fluorine impurity at the CSL Σ9 (114)[1-10] symmetric tilt boundary in fcc copper, 1 solute atom per 1.08 nm² by r²SCAN (remark: not checked against measurements) -> solute segregation energy at the as-cleaved fracture surface, no redistribution to more stable sites, relative to a substitutional site in bulk Cu (negative means attraction to the surface) -2.32 eV